{"formula": "InGaZnO4", "sg": "P2/m", "case": "Zn-on-Ga antisite defect adjacent to the H interstitial, Ga and Zn ordered in rows, charge +1, spin 1/2, about C1 symmetry, nucleus: Zn with 4 O at 1.93 to 1.99 Å, 2.48 Å from the atom with the most spin", "xc": "r2SCAN on HSE06 geometries", "remark": "the isotropic part lacks core polarization", "a_iso(⁶⁷Zn) [MHz]": -21.5, "⁶⁷Zn dipolar hyperfine coupling T (A∥ = a_iso + 2T) [MHz]": 4.41}
{"formula": "α-Al2O3", "sg": "R-3c", "case": "substitutional Ge on the Al site adjacent to the O vacancy, q = 0, S = 1/2, approximately C1 symmetry", "xc": "r2SCAN on HSE06 geometries", "total aluminum spin population [electrons]": 0.36, "total germanium spin population [electrons]": 0.25, "total oxygen spin population [electrons]": 0.39}
{"formula": "hydroxylated wurtzite ZnO(0001), with 5.6 bridging OH per nm²", "case": "reaction O-H* + O-GaMe2* → (O)2GaMe* + CH4 (later ligand exchange; following O-H* + GaMe3 → O-GaMe2* + CH4; the grafted Ga is bonded to one O and one OH of the surface), 1.08 nm² cell", "xc": "HSE06-D3(BJ)//r2SCAN+rVV10", "remark": "not checked against measurements; may be largely strain; the polar slab has an unscreened field", "reaction energy to the separated products [eV]": 0.50, "reaction energy with products still adsorbed [eV]": 0.18, "desorption energy of the gaseous product [eV]": 0.33}
{"formula": "reaction CCHC* → CHC* + C* on Si-terminated HfSi(210) (axes b < c < a)", "xc": "harmonic transition-state theory on RPBE//rev-vdW-DF2", "decadic logarithm of the forward rate coefficient in s⁻¹ at 200 °C": -7.7, "decadic logarithm of the forward rate coefficient in s⁻¹ at 300 °C": -4.0, "decadic logarithm of the forward rate coefficient in s⁻¹ at 400 °C": -1.4}
{"formula": "clean Cu(111)", "case": "C atom (bonded to H, O and 2 C) of intact adsorbed iPrOH, surface coverage 1.14 nm⁻²", "xc": "RPBE ΔSCF on r2SCAN+rVV10 geometries", "remark": "not checked against measurements", "core-level C 1s binding-energy shift (relative to C bonded to H, O and 2 C in gaseous iPrOH, after adding the adsorbate-free surface's work function) [eV]": -1.15}
{"formula": "amorphous HfO2 with 6.7 OH/nm²", "case": "reaction O-[C4H12NSi]* + Hf(MeCp)2Me(OMe) → O-Hf(MeCp)2(OMe)* + [C4H12NSi]Me (Hf(MeCp)2Me(OMe) = methoxo(methyl)bis(methylcyclopentadienyl)hafnium) at a full inhibitor layer of bis(dimethylamino)dimethylsilane (bound by SiMe2(NMe2)2 + H* → SiC4H12N* + C2H7N; 1.7 per nm²), less one molecule per cell,, at a gas pressure of 10 Pa, in a 1.19 nm² simulation cell", "xc": "transition-state theory on rev-vdW-DF2//r2SCAN+rVV10", "remark": "not checked against measurements; an unconfirmed saddle; one patch of a glass that a learned potential made; other bonds change too; with estimated vibrations", "log10 of the forward rate constant from the adsorbed state (s⁻¹) at 250 °C": -18.6}
{"formula": "(201) surface of antipolar orthorhombic (Pbca) Hf0.5Zr0.5O2", "case": "long axis a, bare, lowest termination found", "xc": "r2SCAN+rVV10", "remark": "not checked against measurements", "surface energy [J/m²]": 1.88}
{"formula": "O vacancy in an Mo(110)–m-HfO2(010)–Mo(110) sandwich containing 5.6 surplus O atoms per nm²", "case": "monoclinic HfO2 region, 4.3 Å away from the last atomic plane of the electrode at interface 2, bonded to 4×Hf, 9.4×10¹³ cm⁻²", "xc": "r2SCAN meta-GGA", "remark": "one site in one model; only metastable here; not checked against measurements", "defect formation energy at the electrode Fermi level, referenced to O2 molecules [eV]": 6.54, "reaction energy for O scavenging from this site by the electrode, interstitial incorporation in its interior (negative = exothermic) [eV]": 5.69, "ΔE for O transfer from this site to the nearest interface (negative = exothermic) [eV]": 2.56}
{"formula": "solid W(C5H4tBu)2O", "case": "molecular solid, C2/c, 2 f.u. per primitive cell, assumed isostructural with the molybdenum analogue", "xc": "rev-vdW-DF2", "remark": "this method missed its lab check on differences between like compounds; this functional's sublimation energies depend on the pseudopotentials", "static sublimation energy without vibrational contributions [kJ mol⁻¹]": 128.9, "estimated sublimation enthalpy ΔH_sub at 298 K (static ΔE_sub − 2RT) [kJ mol⁻¹]": 123.9, "negative of the intermolecular contribution to the lattice energy (−U_inter) [kJ mol⁻¹]": 135.1, "energy change on relaxing an isolated molecule from its crystal geometry [kJ mol⁻¹]": -6.2}
{"formula": "beta-MoTe2", "case": "r2SCAN-optimized geometry with lattice parameters b < a < c", "xc": "r2SCAN meta-GGA", "remark": "without dispersion, so weakly bound layers or chains may lie too far apart", "resistivity × mean free path (constant MFP, based on direction-averaged conductivity) [×10⁻¹⁶ Ω m²]": 142}
{"formula": "amorphous phase of In-Ga-Zn-O with 5:1:6 cation stoichiometry", "case": "O atom (bonded to 2 In and 1 Zn; to 2 In and 2 Zn without the defect; 2.27 Å from the defect) at an O vacancy (charge 0; the missing O was bonded to 1 In, 1 Ga and 1 Zn; nearest metals Zn at 1.5 Å, Ga at 1.7 Å, In at 2.7 Å, Zn at 3.2 Å and Zn at 3.4 Å)", "xc": "r2SCAN meta-GGA", "remark": "not checked against measurements; a learned potential made the glass; it may ionize in a larger cell; with the core hole its sign may differ", "ΔEB(O 1s, initial state) with respect to the pristine-film O average [eV]": -0.54, "initial-state contribution to the O 1s binding energy shift, referenced to the same atom with no defect present [eV]": -0.05}
{"formula": "a-Si3N4 surface at coverages of 4.3 nm⁻² for NH2 and 4.3 nm⁻² for NH", "case": "etch step (*N)2(*NH)Si(NH2) + HF(g) → (*N)2SiF(NH2)···*NH2 (HF adding across the Si-N back bond (to *NH), with a neighbouring group of the surface as the proton's relay), at the Si that starts bonded to N at 1.71, N at 1.71, N at 1.81 and N at 1.85 Å, 1.16 nm² cell", "xc": "HSE06-D3(BJ)//r2SCAN+rVV10", "remark": "r2SCAN+rVV10 missed its lab check on barriers; a higher saddle may lie on the way; its edge-sharing tetrahedra may be unusually reactive; one patch of a glass that a learned potential made; one site of one small amorphous model; other bonds change too; the saddle covers only a later part of the step; the saddle covers only part of the step; the surface is metastable, as it has a lower form", "ΔE‡_rev [eV]": 3.56}
{"formula": "reaction Mo(N(CH3)2)4* → Mo(CH3NCH2)(N(CH3)2)3* + H* on Mo(110)", "xc": "RPBE//rev-vdW-DF2", "remark": "this method puts whole depositions too far uphill", "reaction energy for separately adsorbed reactants and products [eV]": -1.12}
{"formula": "HCl/m-ZrO2(-111) at a coverage of 3.0 HCl per nm², starting from the clean surface", "case": "1.33 nm² slab cell", "xc": "r2SCAN+rVV10", "avg. Bader partial charge prior to modification, surface O binding 1 added H [e]": -1.24, "post-modification mean Bader charge of surface O bound to 1 added H [e]": -1.30, "dbb(O–Zr), mean over intact back bonds, before modification, surface O bonded to 1 added H [Å]": 2.026, "mean O–Zr back-bond length after modification, intact back bonds of surface O bonded to 1 added H [Å]": 2.230}
{"formula": "NiCp(NO) adsorbed on Ni/Si-terminated NiSi(010) (axes b < a < c)", "xc": "r2SCAN+rVV10//rev-vdW-DF2", "remark": "the same calculation in rev-vdW-DF2 missed its lab check on binding energies", "G_ads (harmonic), 10 Pa, 200 °C [eV]": -2.00, "G_ads (harmonic), 10 Pa, 300 °C [eV]": -1.73, "G_ads (harmonic), 10 Pa, 400 °C [eV]": -1.46}
{"formula": "B–Bi pair (neutral atoms, isolated)", "case": "unrestricted formalism, lowest electronic state obtained", "xc": "scalar-relativistic r2SCAN", "net unpaired electron count at an internuclear distance of 0.6 Å": 0.00, "net unpaired electron count at an internuclear distance of 0.7 Å": 0.00, "net unpaired electron count at an internuclear distance of 0.8 Å": 0.00, "net unpaired electron count at an internuclear distance of 0.9 Å": 0.00, "net unpaired electron count at an internuclear distance of 1 Å": 0.00, "net unpaired electron count at an internuclear distance of 1.1 Å": 0.00}
{"formula": "reaction Ti(C6H6)2(g) + 9/2 [AlH(CH3)2]2(g) → Al3Ti(s) + 6 Al(CH3)3(g) + 2 C6H6(g) + 9/2 H2(g)", "xc": "RPBE//rev-vdW-DF2", "remark": "this method missed its lab check, putting depositions too far uphill", "E_elec(products) − E_elec(reactants) [eV]": 0.40, "free energy of reaction, ΔGr, at 200 °C and a partial pressure of 1 bar for each gas [eV]": -4.53, "free energy of reaction, ΔGr, at 300 °C and a partial pressure of 1 bar for each gas [eV]": -5.48, "free energy of reaction, ΔGr, at 400 °C and a partial pressure of 1 bar for each gas [eV]": -6.44}
{"formula": "wurtzite GaN", "sg": "P63mc", "case": "F interstitial, spin magnetic moments of 0 and 1 μB in charge states +1 and 0, respectively", "xc": "HSE06 hybrid DFT", "remark": "one charge is never the lowest (negative U); one vibration describes it poorly; from an extrapolated curve; such values missed their lab check", "SHR in charge state +1, from the geometry of charge state 0": 47, "SHR in charge state 0, from the geometry of charge state +1": 110}
{"formula": "CH2CHC(O)CHCCHC on the (0001) surface of ruthenium", "xc": "rev-vdW-DF2", "Bader charge on the adsorbate (net) [e]": -1.48, "work function change upon adsorption at one adsorbate per 1.02 nm² [eV]": -0.62, "largest harmonic frequency of the adsorbed species [1/cm]": 3055}
{"formula": "Sc-doped wurtzite AlN with Sc on 8.33% of cation sites", "case": "(0001) thin film, in-plane biaxial strain +3%, one Al44Sc4N48 quasirandom supercell, homogeneous ferroelectric switching along the path through the planar h-BN-like configuration", "xc": "DFT-LDA", "half the switched polarization along c [μC/cm2]": 112.9}
{"formula": "Xe–Ir pair (neutral atoms, isolated)", "case": "lowest electronic state found, relative to the separated-atom limit", "xc": "scalar-relativistic MP2", "remark": "not checked against measurements", "two-body interaction energy at 0.45 Å separation [eV]": 6134.5, "two-body interaction energy at 0.5 Å separation [eV]": 4428.3, "two-body interaction energy at 0.6 Å separation [eV]": 2475.8, "two-body interaction energy at 0.7 Å separation [eV]": 1432.5, "two-body interaction energy at 0.8 Å separation [eV]": 856.3, "two-body interaction energy at 0.9 Å separation [eV]": 533.0}
{"formula": "aqueous [Zn(H3SiO4)2(H2O)3]", "case": "trigonal bipyramidal, singlet, ligand bound by 2 O, protonated at O ×6; ligand, in any protonation state: silicate", "xc": "ωB97M-V/SMD//B3LYP-D4 with no outer waters", "net atomic charge of zinc from intrinsic atomic orbitals [e]": 1.57, "mean intrinsic atomic orbital (IAO) charge per H3SiO4 ligand [e]": -0.86, "mean IAO partial charge on the H₂O ligands [e]": 0.05, "charge of the most positive hydrogen atom in the intrinsic atomic orbital basis [e]": 0.438}
{"formula": "dehydrated amorphous SiO2 with strained, exposed Si sites and 1.4 free OH/nm²", "case": "Al atom (in C4H10Al; bonded to 2 C, and to O of the surface) of reacted AlEt3 (split into C4H10Al (on O) and C2H5 (on Si)), surface coverage 0.69 nm⁻²", "xc": "r2SCAN+rVV10", "remark": "one small patch, and a learned potential made the glass; the surface is metastable, as it has a lower form; other products may be lower", "distance from Al to its nearest bonded C neighbour [Å]": 1.95, "d_max(Al–C) [Å]": 1.96, "Al–O bond length to the surface [Å]": 1.71, "vertical distance above the highest heavy atom of the adsorbate-free surface [Å]": 0.6}
{"formula": "initially bare InP(110), after adsorbing 2.0 HF per nm²", "case": "1.47 nm² cell", "xc": "r2SCAN+rVV10", "remark": "a rebuilt layer, which a real surface needn't reach", "avg. Bader partial charge prior to modification, surface P binding 1 added H [e]": -0.82, "post-modification mean Bader charge of surface P bound to 1 added H [e]": -0.01, "dbb(P–In), mean over intact back bonds, before modification, surface P bonded to 1 added H [Å]": 2.509, "mean P–In back-bond length after modification, intact back bonds of surface P bonded to 1 added H [Å]": 2.538}
{"formula": "O-site N in amorphous In-Zn mixed oxide ([In]:[Zn] = 5:1)", "case": "O site with d(O–Zn) = 2.07 Å and d(O–In) = 2.16, 2.19, 2.33 Å in the defect-free cell, εF at CBM, μ = ½E(N2) and ½E(O2)", "xc": "DD-PBE0", "remark": "a learned potential made the glass; not checked against measurements, and a related check on crystals missed; one site in one model; includes a lasting rearrangement of the glass", "E_form, charge state +1 [eV]": 5.18}
{"formula": "asymmetric 48° grain boundary (0 -1 0)/(3 -2 0) in δ-Ni2Si", "xc": "r2SCAN meta-GGA", "remark": "not checked against measurements; may depend on the cell's size", "grain boundary energy [J/m^2]": 0.95}
{"formula": "amorphous phase of In-Ga-Zn-O with 2:1:2 cation stoichiometry", "case": "Zn atom (neighbours O at 1.89, 1.90 and 1.97 Å; nearest metal Ga at 2.89 Å; 2.1 Å from the defect) at an O vacancy (charge +1; the missing O was bonded to 1 In, 1 Ga and 1 Zn; nearest metals Ga at 1.9 Å, Zn at 2.1 Å, Zn at 2.6 Å, In at 3.0 Å and Ga at 3.7 Å)", "xc": "r2SCAN meta-GGA", "remark": "not checked against measurements; a learned potential made the glass; the isotropic part lacks core polarization; this form is never the stable one in HSE06", "a_iso(⁶⁷Zn) [MHz]": 102, "⁶⁷Zn HFC tensor principal value of least magnitude [MHz]": 91.0, "⁶⁷Zn hyperfine tensor eigenvalue of second-largest magnitude [MHz]": 95.0, "⁶⁷Zn hyperfine principal value (largest in magnitude) [MHz]": 120}
{"formula": "wurtzite AlN with Sr on 12.5% of the cation sites and Ge on 12.5% of the cation sites", "case": "stress-free, one quasi-random Al36Sr6Ge6N48 cell", "xc": "r2SCAN meta-GGA", "κ⊥ (static, perpendicular to c, fixed strain)": 9.45, "clamped static relative permittivity along the c axis": 10.53}
{"formula": "gas-phase electron-impact dissociative ionization e + AlCl2(NC4H8) → AlCl2⁺ + NC4H8 + 2e", "case": "ligand: pyrrolidino", "xc": "r2SCAN-D4//ωB97X-D3(BJ)", "remark": "not checked against measurements", "thermochemical threshold at 0 K [eV]": 11.59}
{"formula": "low-k organosilicate glass (SiCOH) with a 1:3 CH3:Si ratio (Si30C10O55H30 supercell)", "case": "one H2O molecule, at rest in the lowest-energy site of one cell, centered 2.73 Å from the nearest atom of the pristine glass, shortest contact H–O 2.15 Å", "xc": "r2SCAN+rVV10", "remark": "the glass is a bond-switching model", "net molecular charge (Bader) [e]": -0.02, "longest molecular bond length [Å]": 0.970, "maximum displacement magnitude among the glass matrix atoms [Å]": 0.40, "deformation energy of the glass [eV]": 0.04}
{"formula": "the gas-phase dissociation SeH(NEtMe)⁺ → Se(NEtMe) + H⁺", "xc": "ωB97M-V//ωB97X-D3(BJ)", "remark": "not checked against measurements; the ion is at best metastable", "dissociation energy D_0 [eV]": 8.57}
{"formula": "gas-phase reaction SnCl4(SMe2) → SnCl4 + Me2S", "xc": "PBE0-D3(BJ)", "remark": "not checked against measurements", "reaction enthalpy for bond cleavage at 298 K [kJ mol⁻¹]": 52.8, "ΔS_rxn at 298 K and 1 bar [J/(mol K)]": 151}